Crystal, Space group, System, Theory, Remark, Result
α-Al2O3(0001) bearing 15.3 bridging OH per nm² (hydroxylated), -, "reaction O-H* + Zr(MeCp)2Me(OMe) → O-Zr(MeCp)2(OMe)* + CH4 (first ligand exchange), simulation box cross-sectional area: 1.37 nm2", transition-state theory on rev-vdW-DF2//r2SCAN+rVV10, r2SCAN+rVV10 missed its lab check on barriers; a higher saddle may lie on the way; a lower path may exist; crowded by its periodic images, base-10 logarithm of the forward reaction rate constant (s⁻¹) from the adsorbed complex at 100 °C -7.9; base-10 logarithm of the forward reaction rate constant (s⁻¹) from the adsorbed complex at 200 °C -3.5; base-10 logarithm of the forward reaction rate constant (s⁻¹) from the adsorbed complex at 300 °C -0.7; base-10 logarithm of the forward reaction rate constant (s⁻¹) from the adsorbed complex at 400 °C 1.3
"bare cubic TaN(100), distorted", -, "O atom (bonded to C and Al, and to Ta of the surface) of intact adsorbed AlMe2(OiPr), coverage 0.65 per nm²", r2SCAN+rVV10, "the thin slab distorts; the surface is metastable, as it has a lower form", O–C bond length 1.44 Å; O–Al bond length 1.82 Å; O–Ta(surf) bond length 2.14 Å; vertical offset Δz from the highest non-H atom of the pre-adsorption surface 1.6 Å
polar orthorhombic HfO2, "Pca21, orthorhombic", "C-N pair (C_O–N_O), charge 0, spin 1/2, on the O site with 4 Hf at a mean 2.18 Å and the O site with 4 Hf at a mean 2.18 Å, about C1 symmetry, nucleus: C with 1 N at 1.45 Å and 4 Hf at 2.18 to 2.57 Å, part of the defect and with the most spin", r2SCAN on HSE06 geometries, the electron may be partly the host's own, ∫(ρ↑ − ρ↓) dV over the atom's Voronoi cell 0.547 electrons
reaction Ru(CH3)Cp(CO)2* → Ru(CH2)Cp(CO)2* + H* on Ru(0001) precovered with 10.1 H per nm², -, slab area 1.59 × 10⁻¹⁴ cm² per cell, rev-vdW-DF2, the search may have missed a lower arrangement of the layer, length of the breaking C-H bond in the transition state 1.47 Å; TS imaginary mode frequency with a frozen slab (absolute value) 665 cm^-1; q_Bader(ads) at the TS -0.87 e; E_ZPE(TS) − E_ZPE(IS) -0.18 eV
a-Ga-Zn-O (cation ratio Ga:Zn = 1:1), -, "O atom (bonded to 2 Ga and 2 Zn; 3.00 Å from the defect) at an O vacancy (charge 0; the missing O was bonded to 2 Ga and 1 Zn; nearest metals Zn at 1.4 Å, Ga at 1.7 Å, Ga at 3.0 Å, Ga at 3.1 Å and Ga at 3.4 Å)", r²SCAN, not checked against measurements; a learned potential made the glass; with the core hole its sign may differ, initial-state O 1s binding energy relative to the average for oxygen in the defect-free film 1.01 eV; initial-state chemical shift of the O 1s XPS binding energy from the same atom's defect-free value -0.12 eV
a-InGaZnO4 at a low density of 5.53 g/cm³, -, "O atom (neighbours Zn at 1.91 Å (which has 4 O), In at 2.05 Å (4 O), In at 2.25 Å (6 O), In at 2.52 Å (6 O)), quenched structure 6, no defects, broadening of 1 eV, energy axis shifted so the ZnO peak matches experiment", LAK with a full core hole on r2SCAN geometries, not checked against measurements; a learned potential made the glass, "σ_peak (O K-edge absorption, 1st of 4 peaks) 0.90 Mb; O K-edge XAS peak cross-section (peak 2 of 4) 0.89 Mb; O K-edge XAS peak height (absolute cross section, 3rd of 4 peaks) 0.45 Mb; photoabsorption cross-section σ at O K-edge peak 4 of 4 0.44 Mb"
clean wurtzite ZnO(10-10), -, "F atom (in F5W; bonded to W; F-W 1.87 Å) of the adsorbed product of the step WF6 → WF5* + F*, θ = 0.75 nm⁻²", r2SCAN ΔSCF on r2SCAN+rVV10 geometries, not checked against measurements; the product may have lower forms, initial-state contribution to the fluorine 1s chemical shift from fluorine bonded to tungsten in WF6 vapour -1.59 eV
tetragonal rutile SnO2, -, "N-Zn pair (N_O–Zn_Sn), ground-state structure at each charge state q", DD-r2SCAN, not checked against measurements, "(2+/0) transition level above the valence band 2.72 eV; dε(+2/0)/dP, referenced to the VBM -8 meV/GPa; pressure coefficient of the depth of the (+2/0) charge transition level below the conduction band edge 61 meV/GPa"
WN, "Pm-3m, cubic", La interstitial migration, PBEsol on r2SCAN geometries, not checked against measurements; a lower resting form isn't counted; a structure wasn't relaxed in its final electronic state; a lower path may be missing, "3D migration barrier 5.69 eV; formation energy of the highest transition state for La migration, referenced to bulk La 8.91 eV"
RhSi, "Pnma, orthorhombic", "Os interstitial migration, short axis b, intermediate axis a, long axis c", optB86b-vdW on r2SCAN geometries, not checked against measurements, "E_m along [010] 1.59 eV; barrier to migration parallel to the (001) plane 2.36 eV; 3D migration barrier 2.37 eV; formation energy of the highest transition state for Os migration, referenced to bulk Os 5.04 eV; energy of the true interstitial relative to the lowest-energy configuration, in which it occupies a host site 0.47 eV; diffusion barrier between interstitial sites, excluding paths that rest on a host atom's site 1.77 eV"
gaseous P(vinyl), -, name: vinylphosphorus, binary-encounter-Bethe (BEB) theory on G0W0 levels//ωB97X-D3(BJ), not checked against measurements, incident electron energy at maximum ionization cross section 64 eV
CaMgSi2O6 (amorphous), -, "reaction Si-O + NH3 → Si-NH2 + H-O of one molecule with one Si-O bond, averaged over 3 representative bonds", PBE0-D3(BJ) on r2SCAN+rVV10 geometries, the same calculation in r2SCAN+rVV10 missed its lab check on reaction energies; a learned potential made the glass; the search is unsure in glasses with a metal; at some sites it includes a lasting rearrangement of the glass, reaction energy relative to the gas-phase molecule and the pristine glass (negative = exothermic) 1.08 eV